Computed values

We ran r2SCAN on NaCl-type RbBr and found that its νTO(Γ) is 88.1 1/cm. In experiments on it, the zone-centre TO phonon is 88 cm⁻¹ (infrared reflectivity oscillator fit).
We ran rev-vdW-DF2 on Hg3AsS4Cl (P63mc) and found that its atomic volume is 24.5 Å³ per atom.